Formula  Space group  Functional  Electron DOS effective mass [m0]  Effective DOS Nc (T = 300 K) [cm^-3]  E_CB2 − E_CB1 [eV]  mh* [m0]  Hole DOS mass mdh [m0]  Valence band effective density of states Nv at 300 K [cm^-3]
monoclinic K3NdAs2S8  #15  r2SCAN+rVV10  0.89  2.1e+19  0.37  1.4  1.5  4.7e+19